Calculated properties

reactant complex (RC) for the ligand-exchange reaction TaH3(CH3O)2 + AlH3 → TaH4(CH3O) + AlH2(CH3O) in the gas phase, spin-zero state
functional: ωB97X-D3(BJ)
Ta-O bond length (bond that breaks during the reaction): 1.86 Å
Mayer bond index of the Ta-O bond that the reaction cleaves: 1.19
Al-H bond length (bond that breaks during the reaction): 1.69 Å
Mayer bond index of the Al-H bond that the reaction cleaves: 0.48
tantalum–hydrogen distance for the bond that the reaction forms: 1.94 Å
Mayer bond order of the Ta–H bond formed in the reaction: 0.45